DFT results

r2SCAN+rVV10 predicts that cubic GaN(111)A on top of 4H SiC(0001)B has a closest atomic contact across the interface of 1.88 Å.
r2SCAN+rVV10 predicts that IrO2(110) on top of ZnSb2O6(100), coincidence cell 3 has a closest atomic contact across the interface of 1.93 Å and a potential step due to the interface dipole of -0.707 eV.
r2SCAN+rVV10 with HSE06 band edges predicts that a HoRh(100)/AlSb(110) Schottky contact (remark: this method failed a lab check: a barrier's change between two metals on one substrate; 4f levels left out) has a Schottky barrier Φ_n of 1.07 eV and a Schottky barrier Φ_p of 0.483 eV.
r2SCAN+rVV10 gives Ta4CN in P-3m1 (partner: Cu(111)) a work of adhesion to Cu(111) (r2SCAN+rVV10) of 4.51 J/m^2.
r2SCAN+rVV10 with HSE06 band edges gives a Ru(0001)/SrF2(111) Schottky contact (remark: this method failed a lab check: a barrier's change between two metals on one substrate) a Schottky barrier Φ_n of 3.36 eV and a Schottky barrier Φ_p of 5.71 eV.
r2SCAN+rVV10 predicts that P63/mmc Ru(0001) on P63mc GaN(10-10) has a closest atomic contact across the interface of 2.18 Å and a potential step due to the interface dipole of 0.398 eV.
DFT-r2SCAN predicts that GdSi on top of Si(110) has an interfacial energy σ of 0.934 J/m^2.
r2SCAN+rVV10 predicts that δ-NbN(100) on top of NaI(100) has a closest atomic contact across the interface of 3.30 Å and a potential step due to the interface dipole of 0.549 eV.
r2SCAN+rVV10 with HSE06 band edges predicts that the cubic CuI(100)/CuGaO2(01-12) heterojunction has an E_v(CuI) - E_v(CuGaO2) of 1.22 eV and an E_c(CuI) - E_c(CuGaO2) of 1.34 eV.
r2SCAN+rVV10 gives CsCl(110) on top of CsPbCl3(110) a W_sep of 0.231 J/m^2, a closest atomic contact across the interface of 3.00 Å and a potential step due to the interface dipole of -0.964 eV.
r2SCAN+rVV10 gives CaWO4(001) on top of hexagonal CdSe(11-20) a W_sep of 0.519 J/m^2, a closest atomic contact across the interface of 2.39 Å and a potential step due to the interface dipole of -0.366 eV.
r2SCAN+rVV10 gives R32 Ni3Se2(10-11) on P63mc InN(11-20) (remark: this method failed a lab check: work of separation) a W_sep of 1.63 J/m^2.
DFT-PBEsol predicts that NiWP in P-62m has an elastic shear modulus of 99 GPa and a Young's modulus E of 265 GPa.
r2SCAN with HSE06 band edges predicts that Li on top of SiGe(110) has a Schottky barrier Φ_n of 0.419 eV and a Schottky barrier Φ_p of 0.615 eV.
DFT-r2SCAN predicts that Nd2PtAl3 in R-3m has a first-stage gravimetric Mg uptake capacity of 2.2 %.
DFT-r2SCAN gives a (113) slab of IrOsEr2 in P4/mmm a surface energy σ of 1.9 J/m^2.